Calculated properties

At the HSE06 level, a VSrO3(11-1) slab (P2_1/m) (outermost layer O, subsurface 2 O, from the bulk band edges) shows an EA of 2.6 eV. At the r²SCAN+rVV10 level, MgSc2I6 (C2/m) shows a single-layer thickness (outermost atoms, center to center) of 4.08 angstrom, a layer strain upon isolation from the bulk of 0.0 %, a layer-to-layer distance in the crystal of 7.08 angstrom and a shortest interatomic distance between layers of 4.16 angstrom. According to HSE06, calcium substituting for hafnium paired with sulfur substituting for oxygen (Ca(Hf)–S(O)) in baddeleyite-type hafnium oxide (remark: Ca_Hf–S_O(+4) may not be converged; the host may rearrange around Ca_Hf(0)) has an E_bind for (Ca(Hf)–S(O))[4+] from Ca(Hf)[0] + S(O)[4+] (positive if bound) of 3.10 eV. According to r²SCAN+rVV10, an AgNH3Br(010) slab (P2_1/m) (outermost layer H, subsurface AgNHBr, from the bulk band edges) has an ionization potential (IP) of 5.5 eV.